{"formula": "4H-silicon carbide", "case": "Au on the Si site, on the hexagonal site of Si, net spin 2 μB at charge -1 and 1 μB at charge -2", "xc": "HISS + one-dimensional multiphonon theory with HSE06 coupling", "remark": "from an extrapolated curve; other routes probably dominate; such values missed their lab check badly, and real capture can be far faster", "electron capture cross-section σ_n at 300 K via direct multiphonon emission, defect charge q = -1 before capture [cm²]": 4.8e-22}
{"formula": "hydroxylated α-Al₂O₃(0001) (15.3 bridging OH/nm²)", "case": "band of the O-H stretch of hydrogen-bonded OH bonded to two Al (the lower in wavenumber of 2 such; one mode per cell) at the reacting site after the step O-H* + MoCl5 → O-MoCl4* + HCl, 1.4 nm² cell", "xc": "r²SCAN+rVV10", "remark": "such values missed their lab check in r2SCAN+rVV10; the product may have lower forms; rough for a hydrogen-bonded group", "fundamental frequency in the Morse oscillator model [cm⁻¹]": 3364}
{"formula": "m-hafnium oxide", "case": "As on the Hf site, net spin 1 μB at charge -2 and 0 μB at charge -3", "xc": "DD-r²SCAN", "remark": "one charge is never the lowest (negative U); the same atoms are lower as another defect", "(-3/-2) triple acceptor level above the valence band [eV]": 5.66, "(-3/-2) triple acceptor level below the conduction band [eV]": 0.92}
{"formula": "the reaction cyclo[CH(O)CH2CHCHCHCH]* + O* → cyclo[CCH2CH(O)CHCHCH]* + OH* on Mo(110)", "xc": "rev-vdW-DF2", "C-H bond length in the transition state (breaking bond) [Å]": 1.60, "H···O distance in the TS geometry (bond making) [Å]": 1.23, "absolute value of the transition-state imaginary frequency, frozen slab [cm⁻¹]": 1477, "q_Bader(ads) at the TS [e]": -2.49, "E_ZPE(TS) − E_ZPE(IS) [eV]": -0.13}
{"formula": "bare (001) face of TiSi₂ in the C54 structure (Strukturbericht notation)", "case": "reaction RuCpEt(CO)2 → Ru(C5H5)Et(CO)* + CO* (RuCpEt(CO)2 = dicarbonyl(cyclopentadienyl)(ethyl)ruthenium), 1.57 nm² cell", "xc": "r²SCAN+rVV10", "remark": "other bonds change too; the slab has a lower form", "Bader partial charge on the reacting Si atom in the transition-state structure [e]": 0.29, "Bader partial charge on the reacting Ru atom in the transition-state structure [e]": 0.44, "Bader partial charge on the reacting C atom in the transition-state structure [e]": -0.90}
{"formula": "amorphous 4:2:3 indium-gallium-zinc oxide", "case": "Zn atom (neighbours O at 1.92, 1.97 and 2.04 Å; H at 1.74 Å; nearest metal Zn at 3.02 Å; 1.74 Å from the defect) at an O vacancy holding one H (charge -1; as H on metal; the missing O was bonded to 2 In and 2 Zn; nearest metals Zn at 1.8 Å, Zn at 1.9 Å, In at 2.1 Å, In at 2.5 Å and Zn at 3.6 Å)", "xc": "LAK on r²SCAN geometries", "remark": "such values missed their lab check; a learned potential made the glass; it may ionize in a larger cell; metals trap two of the electrons, and in HSE06 such forms are almost never as stable as charge +1; the sign means little, as η is near 1", "⁶⁷Zn NMR quadrupolar coupling parameter C_Q [MHz]": -15.1, "electric field gradient asymmetry parameter": 0.95}
{"formula": "the reaction AlH2(N(CH3)3)* → AlH(N(CH3)3)* + H* on Ru(0001)", "xc": "optB88-vdW//rev-vdW-DF2", "remark": "the same calculation in rev-vdW-DF2 missed its lab check", "barrier height from the adsorbed reactant to the transition state [eV]": 0.13}
{"formula": "the gas-phase ion-pair formation e⁻ + C2F4 → CF2⁺ + CF2⁻ + e⁻", "case": "parent molecule: tetrafluoroethylene", "xc": "CCSD(T)//ωB97X-D3(BJ)", "remark": "not checked against measurements", "thermochemical onset at 0 K [eV]": 14.09}